Computed values

We ran SevenNet-0 (machine-learned potential) on CoPd2Sn (space group F-43m, no. 216) and found that its formation energy is -0.21 eV/atom.
We ran PBEsol on Pb6SSe4Te (space group P3m1, no. 156) and found that its formation energy is -0.51 eV/atom.